According to MACE-MPA-0+D3(BJ) (machine-learned potential), In<sub>3</sub>GaAlAs<sub>5</sub> (R3m) has a ΔE<sub>f</sub> of -0.23 eV per atom.

As measured, CuBr (F-43m) has a longitudinal speed of sound of 3.33 km/s (single crystal, low temperature, resonant Brillouin scattering) and a Debye temperature of 207 K (300 K). According to r²SCAN+D3(BJ), wurtzite CuBr has a C33 of 85.75 GPa, a C44 of 9.03 GPa, a Poisson's ratio (Hill) of 0.405, a polycrystalline longitudinal sound velocity of 3.529 km/s, a shear sound speed (polycrystalline) of 1.410 km/s and a Debye temperature Θ<sub>D</sub> from the average sound velocity of 169.2 K.

According to PET-OMat-S (machine-learned potential), Pb2CGe (P3m1) has a ΔE<sub>f</sub> of 0.75 eV per atom.

At the DFT (PBEsol) level, KTlBr<sub>2</sub> (P-3m1) shows a volume of 35.1 Å^3/atom.

At the PET-OMat-S+D3(BJ) (machine-learned potential) level, W<sub>3</sub>S<sub>5</sub>Se (Cm) ((001) biaxial strain, ε = +3%) shows an energy relative to the unstrained structure of 25.28 meV per atom and a direction-averaged in-plane stress σ<sub>ip</sub> (positive for tension) of 7.229 GPa.

According to r2SCAN meta-GGA, YBi<sub>2</sub>O<sub>4</sub>Cl (P4/mmm) has a Debye temperature Θ<sub>D</sub> from the average sound velocity of 302.8 K.

According to DFT (PBEsol), GeSi3O8 (Immm) (+3% biaxial strain in the (010) plane) has a volume of 8.7 Å^3/atom.

According to DFT (PBE), HfZrPtP (P2<sub>1</sub>/m) (with the lattice vectors of HfZrNiP) has an average nearest-neighbor distance of 2.526 Å and a Pt-site bond length averaged over the 2 nearest neighbours of 2.444 Å.